Calculated properties

compound	system	functional	remark	Zn 1s binding energy shift without final-state effects, relative to the Zn average in the defect-free film [eV]	change in the atom's initial-state Zn 1s binding energy on introducing the defect [eV]
amorphous In-Zn oxide (In:Zn = 2:1)	Zn atom (bonded to 4 O; 3.48 Å from the defect) at an O vacancy (charge +2; the missing O was bonded to 4 In; nearest metals In at 2.4 Å, In at 2.5 Å, In at 2.5 Å, In at 2.7 Å and Zn at 3.5 Å)	DFT (r2SCAN)	not checked against measurements; a learned potential made the glass; without the cell's charged background, about 0.2 eV higher per unit of positive charge; with the core hole its sign may differ	0.05	0.09
amorphous indium gallium zinc oxide with an atomic ratio of In:Ga:Zn = 3:2:1	Zn atom (bonded to 4 O; to 5 O without the defect; 2.50 Å from the defect) at an O vacancy with one H 2.3 Å away (charge -1; as H on metal; the missing O was bonded to 2 In and 2 Ga; the metals nearest to the vacant site are In at 1.8 Å, Ga at 2.2 Å, In at 2.4 Å, Ga at 2.4 Å and In at 2.8 Å)	DFT (r2SCAN)	not checked against measurements; a learned potential made the glass; metals trap two of the electrons, and in HSE06 such forms are almost never as stable as charge +1; without the cell's charged background, about 0.2 eV higher per unit of positive charge; with the core hole its sign may differ	0.50	0.45
amorphous gallium zinc oxide with an atomic Ga:Zn ratio of 1:2	Zn atom (neighbours O at 1.91, 1.98 and 2.08 Å; H at 1.63 Å; nearest metal Zn at 2.73 Å; 1.63 Å from the defect) at interstitial H (charge -1; as H on metal; nearest metals Zn at 1.6 Å, Zn at 1.7 Å, Zn at 2.0 Å, Zn at 2.7 Å and Zn at 3.4 Å)	DFT (r2SCAN)	not checked against measurements; a learned potential made the glass; usually not the lowest form at this charge; without the cell's charged background, about 0.2 eV higher per unit of positive charge; with the core hole its sign may differ	0.38	0.50
amorphous Ga-Zn oxide (Ga:Zn = 1:1)	Zn atom (bonded to 4 O; to 3 O without the defect; 3.19 Å from the defect) at an O vacancy (charge +2; the missing O was bonded to 2 Ga and 1 Zn; nearest metals Zn at 1.8 Å, Ga at 2.0 Å, Ga at 2.4 Å, Ga at 3.0 Å and Zn at 3.2 Å)	DFT (r2SCAN)	not checked against measurements; a learned potential made the glass; without the cell's charged background, about 0.2 eV higher per unit of positive charge; with the core hole its sign may differ	0.52	-0.11
amorphous gallium zinc oxide with an atomic Ga:Zn ratio of 5:1	Zn atom (bonded to 4 O and 1 H; to 4 O without the defect; 1.72 Å from the defect) at an O vacancy with one H 2.4 Å away (charge -1; as H on metal; the missing O was bonded to 3 Ga; the metals nearest to the vacant site are Ga at 1.5 Å, Ga at 1.7 Å, Ga at 2.1 Å, Ga at 3.1 Å and Zn at 3.4 Å)	DFT (r2SCAN)	not checked against measurements; a learned potential made the glass; metals trap two of the electrons; without the cell's charged background, about 0.2 eV higher per unit of positive charge; with the core hole its sign may differ	0.29	-0.11
amorphous In-Zn oxide (In:Zn = 1:5)	Zn atom (bonded to 4 O; 2.57 Å from the defect) at interstitial H (charge +1; as a hydroxyl; nearest metals Zn at 2.4 Å, Zn at 2.4 Å, Zn at 2.6 Å, Zn at 2.6 Å and In at 2.7 Å)	DFT (r2SCAN)	not checked against measurements; a learned potential made the glass; without the cell's charged background, about 0.2 eV higher per unit of positive charge; with the core hole its sign may differ	0.21	0.10
amorphous indium gallium zinc oxide with an atomic ratio of In:Ga:Zn = 2:1:2	Zn atom (bonded to 4 O; to 5 O without the defect; 2.40 Å from the defect) at an O vacancy (charge +2; the missing O was bonded to 1 In and 3 Zn; nearest metals Zn at 1.9 Å, Zn at 2.4 Å, Zn at 2.4 Å, In at 2.6 Å and Zn at 3.1 Å)	DFT (r2SCAN)	not checked against measurements; a learned potential made the glass; without the cell's charged background, about 0.2 eV higher per unit of positive charge; with the core hole its sign may differ	0.31	0.54
amorphous In-Zn oxide (In:Zn = 1:2)	Zn atom (bonded to 4 O; 3.33 Å from the defect) at an O vacancy (charge +2; the missing O was bonded to 2 In and 2 Zn; nearest metals In at 2.4 Å, In at 2.4 Å, Zn at 2.5 Å, Zn at 2.5 Å and Zn at 2.8 Å)	DFT (r2SCAN)	not checked against measurements; a learned potential made the glass; includes a lasting rearrangement of the glass; without the cell's charged background, about 0.2 eV higher per unit of positive charge; with the core hole its sign may differ	-0.08	-0.12
amorphous gallium zinc oxide with an atomic Ga:Zn ratio of 1:5	Zn atom (bonded to 4 O; 3.38 Å from the defect) at interstitial H (charge +1; as a hydroxyl; nearest metals Zn at 2.4 Å, Zn at 2.5 Å, Zn at 2.6 Å, Zn at 2.8 Å and Zn at 2.8 Å)	DFT (r2SCAN)	not checked against measurements; a learned potential made the glass; without the cell's charged background, about 0.2 eV higher per unit of positive charge; with the core hole its sign may differ	0.18	-0.04
amorphous indium zinc oxide with an atomic In:Zn ratio of 1:3	Zn atom (bonded to 4 O; 2.67 Å from the defect) at an O vacancy (charge +2; the missing O was bonded to 1 In and 3 Zn; nearest metals Zn at 2.4 Å, In at 2.4 Å, Zn at 2.5 Å, Zn at 2.7 Å and Zn at 2.9 Å)	DFT (r2SCAN)	not checked against measurements; a learned potential made the glass; without the cell's charged background, about 0.2 eV higher per unit of positive charge; with the core hole its sign may differ	0.53	0.56
amorphous indium gallium zinc oxide with an atomic ratio of In:Ga:Zn = 1:1:4	Zn atom (bonded to 4 O; 3.84 Å from the defect) at an O vacancy (charge 0; the missing O was bonded to 1 In, 1 Ga and 2 Zn; nearest metals Ga at 1.6 Å, Zn at 1.7 Å, In at 2.1 Å, Zn at 2.6 Å and Ga at 3.3 Å)	DFT (r2SCAN)	not checked against measurements; a learned potential made the glass; with the core hole its sign may differ	0.03	0.01
amorphous indium gallium zinc oxide with an atomic ratio of In:Ga:Zn = 1:3:6	Zn atom (bonded to 4 O; to 5 O without the defect; 3.38 Å from the defect) at interstitial H (charge -1; as H on metal; nearest metals Zn at 1.7 Å, Zn at 1.7 Å, Ga at 2.9 Å, Zn at 3.1 Å and Ga at 3.4 Å)	DFT (r2SCAN)	not checked against measurements; a learned potential made the glass; usually not the lowest form at this charge; without the cell's charged background, about 0.2 eV higher per unit of positive charge; with the core hole its sign may differ	-0.41	0.07
amorphous gallium zinc oxide with an atomic Ga:Zn ratio of 2:1	Zn atom (with a share of the trapped electrons; neighbours O at 1.91 and 1.96 Å; nearest metal Ga at 2.32 Å; 1.83 Å from the defect) at an O vacancy holding one H (charge -1; as H on metal; the missing O was bonded to 2 Ga and 1 Zn; nearest metals Ga at 1.4 Å, Zn at 1.8 Å, Ga at 2.2 Å, Ga at 3.1 Å and Ga at 3.2 Å)	DFT (r2SCAN)	not checked against measurements; a learned potential made the glass; metals trap two of the electrons; without the cell's charged background, about 0.2 eV higher per unit of positive charge; with the core hole its sign may differ	1.00	0.70
amorphous indium gallium zinc oxide with an atomic ratio of In:Ga:Zn = 5:1:6	Zn atom (bonded to 4 O; 2.90 Å from the defect) at interstitial H (charge -1; as a hydroxyl; nearest metals Zn at 2.3 Å, Zn at 2.4 Å, Zn at 2.5 Å, In at 2.5 Å and Zn at 2.8 Å)	DFT (r2SCAN)	not checked against measurements; a learned potential made the glass; it may ionize in a larger cell; metals trap two of the electrons, and in HSE06 such forms are almost never as stable as charge +1; without the cell's charged background, about 0.2 eV higher per unit of positive charge; with the core hole its sign may differ	0.57	0.20